Computed values

Task: estimate the DFT-HSE06 result for Pd on Si's site in zinc-blende SiGe (F-43m) (an ordered alloy, charge +1, spin 1/2, about C3v symmetry, nucleus: Pd with 4 Ge at 2.43 to 2.45 Å, part of the defect, 2.43 Å from the atom with the most spin) (remark: transition-metal guests' couplings missed their lab check; sensitive to the k-mesh; rough, as it's sensitive to the k-mesh; the orbital term is left out, and may be large).
Answer: A$_{iso}$(¹⁰⁵Pd) 3.11 MHz and dipolar ¹⁰⁵Pd hyperfine coupling constant T (A∥ = A$_{iso}$ + 2T) -22.1 MHz